Simulation summary

Calculations on the recoil ejection of SiCl2 from the surface of reconstructed amorphous Si<sub>3</sub>N<sub>4</sub> with NH<sub>2</sub> and NH, plus 6.9 HCl per nm² (1.16 nm² cell, 0 K, initial velocity along the outward normal given to the whole SiCl<sub>2</sub> unit, which is anchored by 2 Si-N bonds and whose Si sits 4.09 Å below the top atom) with DFT-r2SCAN (remark: a learned potential made the glass; on a coarse k-mesh that may miss the band edges) yield a calculated slab E<sub>g</sub> before the momentum kick of 4.39 eV.

Calculations on the recoil ejection of As from the surface of bare In0.5Ga0.5As(110) (kick 25° from the outward normal at a random open azimuth to the As atom, which has 2 As-In and 1 As-Ga bonds to the surface and is outermost, 1.46 nm² cell at 0 K) with DFT-r2SCAN (remark: on a coarse k-mesh that may miss the band edges) yield a calculated slab E<sub>g</sub> before the momentum kick of 1.65 eV.

With DFT-r2SCAN, we obtain for the recoil ejection of S from the surface of 1L MoS<sub>2</sub> + 5.7 O nm⁻² (kick along the outward normal to the S atom, which has 2 S-Mo and 1 S-S bonds to the surface and lies 4.55 Å below the highest atom, 1.40 nm² cell at 0 K) (remark: on a coarse k-mesh that may miss the band edges) a calculated slab E<sub>g</sub> before the momentum kick of 0.79 eV.

With DFT-r2SCAN, we obtain for the recoil ejection of H from the surface of GaN(10-10), with one F on each top Ga and one H on each top N (kick along the outward normal to the H atom, which has 1 H-N bond to the surface and lies 0.65 Å below the highest atom, 0.99 nm² cell at 0 K) (remark: on a coarse k-mesh that may miss the band edges) a calculated slab E<sub>g</sub> before the momentum kick of 2.91 eV.

With DFT-r2SCAN, we obtain for the recoil ejection of F from the surface of α-cristobalite SiO2(101) with 4.9 single silanols per nm², then modified (added HF: 4.9 per nm²) (kick along the outward normal to the F atom, which has no covalent bonds to the surface and lies 1.97 Å below the highest atom, 1.63 nm² cell at 0 K) (remark: on a coarse k-mesh that may miss the band edges) a calculated slab E<sub>g</sub> before the momentum kick of 5.78 eV.